First-principles data

| crystal | symmetry | case | theory | result |
|---|---|---|---|---|
| Cu6Pt(10-11) surface | #166 | 10.4 Å film | MS-PBEl | work function 4.3 eV |
| Pd4Ti3 | #148 | - | hybrid DFT (HSE06) | density of states within about 0.4 eV of the Fermi level 0.583 states/eV per atom |